a hydrogen-like model (on r²SCAN+rVV10's band mass) gives In on Cd's site in Cd8Te7Se in F-43m (remark: a hydrogen-like estimate) a HSE06 donor ionization energy of 0.01 eV and a deepest defect transition level measured from the nearer of the VBM and CBM (HSE06) of 0.01 eV.